{"formula": "Mg5 Zr4", "sg": "I4/mmm", "xc": "GGA-PBEsol", "elastic constant C33 [GPa]": 77.10, "elastic constant C44 [GPa]": 54.94, "VRH Poisson's ratio": 0.275, "vL (polycrystal) [km s⁻¹]": 5.003, "transverse elastic wave velocity in the polycrystal [km s⁻¹]": 2.788, "Debye temperature from elastic wave velocities [K]": 328.9}
{"formula": "YAgAl", "sg": "P-6m2", "case": "(11-20) surface, 4.6 Å film", "xc": "HSE", "remark": "doubtful: the cells may differ in a second way, such as a distortion that only some of them made, so their differences needn't come from the stated change", "electron work function [eV]": 3.61}
{"formula": "O3 Ru1 V1(0 1 0) surface", "sg": "P-1", "case": "4.2 Å thin film", "xc": "GGA-PBEsol", "E_surf [J/m2]": 1.02}
{"formula": "Ge1 Nb1 Pt1(0 0 1) surface", "sg": "Pnma", "case": "15.0 Å thin film", "xc": "r2SCAN+SOC", "DOS near EF (about ±0.2 eV) [states/eV per atom]": 0.585}
{"formula": "Cd5 Se3 Te2(1 0 0) surface", "sg": "I-4m2", "case": "8.8 Å thin film", "xc": "r²SCAN", "E_surf [J/m2]": 0.30}
{"formula": "Ag3 Mg3 Sn1", "sg": "P63/m", "case": "neutral Sn vacancy (VSn), 28-atom supercell", "xc": "r2SCAN+SOC", "DOS near EF (about ±0.4 eV) [states/eV per atom]": 0.312}
{"formula": "Mn4N3", "sg": "I4/mmm", "xc": "r2SCAN-L", "DOS near EF (about ±0.4 eV) [states/eV per atom]": 0.478, "spin polarisation near the Fermi level [%]": 44.96, "largest local magnetic moment (spin contribution) [μB]": 3.415}
{"formula": "RaCrS2", "sg": "P4/nmm", "case": "(100) surface, 9.2 Å film", "xc": "r²SCAN", "mean nearest-neighbour distance [Å]": 2.603, "film thickness t from the outermost nuclear positions [Å]": 7.026, "minimum interatomic distance [Å]": 2.395}
{"formula": "cadmium iodide", "sg": "R-3m", "case": "sheet, 2 monolayers", "xc": "LDA", "CBM effective mass [mₑ]": 0.43}
{"formula": "antifluorite rubidium oxide(1 1 0) surface", "case": "14.2 Å thin film", "xc": "PET-OMat-S (machine-learned potential)", "E_surf [J/m2]": 0.20}
{"formula": "La2AuAl6Ge4", "sg": "R-3m", "case": "(10-11) surface, 7.3 Å film", "xc": "r²SCAN", "E_surf [J/m2]": 1.06}
{"formula": "WSi4C5", "sg": "R3m", "case": "Nb substituting for W, 1 in 4", "xc": "r²SCAN", "a-axis length [Å]": 3.101, "length of lattice vector c [Å]": 39.43, "mean dopant-site bond length (CN = 4) [Å]": 2.145, "change in average atomic volume [%]": 0.661}
{"formula": "As1 Cl1 Se1", "sg": "C2/m", "case": "sheet, 1 monolayer", "xc": "r2SCAN+D3(BJ)", "hole effective mass (harmonic mean over directions) [mₑ]": 0.771}
{"formula": "Cd1 F4 Rb2(0 0 1) surface", "sg": "I4/mmm", "case": "13.8 Å thin film", "xc": "r2SCAN+rVV10", "calculated E_gap [eV]": 4.67}
{"formula": "Ba4CaInAl5", "sg": "P-6m2", "case": "Si substituting for Al (4-fold site), 1 in 20", "xc": "GGA-PBEsol", "DOS near EF (about ±0.4 eV) [states/eV per atom]": 0.611}
{"formula": "Sc3Bi2Se", "sg": "C2/m", "case": "Pb substituting for Bi (site 2 of 3), 1 in 12", "xc": "HSE", "ΔE_sub [eV]": 0.44}